solid Ga(PMe3)ClH2, molecular crystal, space group P21, 2 formula units per primitive cell / rev-vdW-DF2 / mean Ga-Cl bond length 2.297 Å / mean Ga-P bond length 2.405 Å / shortest intermolecular Cl-H contact 2.66 Å / shortest intermolecular H-H contact 2.50 Å / shortest intermolecular Cl-C contact 3.70 Å / shortest intermolecular Ga-Cl contact 3.91 Å